Within transition-state theory on optB88-vdW//r2SCAN+rVV10, pentakis(dimethylamido)tantalum adsorbed on a full inhibitor layer of acetic acid (bound by AcOH + OH* → C2H3O2* + H2O; 3.4 per nm²) on a-SiO2 with an OH site density of 4.1 sites/nm² (1.45 nm² cell, gas at 10 Pa) (remark: not checked against measurements; one patch of a glass that a learned potential made; the slab has a lower form; with estimated vibrations) is found to have a log10 of the equilibrium fractional coverage by the intact molecule, ignoring reactions (250 °C) of -9.5.

Mo(CO)6 adsorbed on a full inhibitor layer of CF3COOH (bound by CF3COOH + NH2* → C2O2F3* + NH3; 3.4 per nm²) on non-crystalline Si3N4 with 4.3 surface NH2 and 4.3 surface NH per square nanometer (1.16 nm² cell, gas at 10 Pa) was studied in transition-state theory on HSE06-D3(BJ)//r2SCAN+rVV10 (remark: not checked against measurements; one patch of a glass that a learned potential made; the slab has a lower form; with estimated vibrations), where its log10 of the equilibrium fractional coverage by the intact molecule, ignoring reactions (250 °C) equals -8.7.

Within transition-state theory on ωB97M-V//r2SCAN+rVV10, tetrakis(dimethylamido)hafnium adsorbed on a full inhibitor layer of 1,2,4-triazole (bound by triazole + OH* → C2H2N3* + H2O; 4.2 per nm²), less one molecule per cell, on amorphous HfO2 with 6.7 OH per nm² (1.19 nm² cell, gas at 10 Pa) (remark: not checked against measurements; one patch of a glass that a learned potential made; with estimated vibrations) is found to have a log10 of the equilibrium fractional coverage by the intact molecule, ignoring reactions (250 °C) of -9.6.

MoCl5 adsorbed on a full inhibitor layer of hexafluoroacetylacetone (enol) (bound by Hhfac → C5HO2F6* + ½ H2; 2.0 per nm²), less one molecule per cell, on clean W(110) (1.48 nm² cell, gas at 10 Pa) was studied in transition-state theory on r2SCAN+rVV10 (remark: not checked against measurements; with estimated vibrations), where its log10 of the equilibrium fractional coverage by the intact molecule, ignoring reactions (400 °C) equals 0.0.

Within transition-state theory on r2SCAN+rVV10, HfCl4 adsorbed on a full inhibitor layer of hexanethiol (bound by HexSH → C6H13S* + ½ H2; 5.7 per nm²), less one molecule per cell, on bare Ru(0001) (1.57 nm² cell, gas at 10 Pa) (remark: not checked against measurements; with estimated vibrations) is found to have a log10 of the equilibrium fractional coverage by the intact molecule, ignoring reactions (250 °C) of -8.4.

Bis(tert-butylimido)bis(dimethylamido)molybdenum adsorbed on a full inhibitor layer of trimethoxy(propyl)silane (bound by Si(nPr)(OMe)3 → SiC5H13O2* + CH3O*; 1.7 per nm²) on bare TiN(100) slab (1.78 nm² cell, gas at 10 Pa) was studied in transition-state theory on optB88-vdW//r2SCAN+rVV10 (remark: not checked against measurements; its electronic state is in doubt; with estimated vibrations), where its log10 of the equilibrium fractional coverage by the intact molecule, ignoring reactions (250 °C) equals -7.5.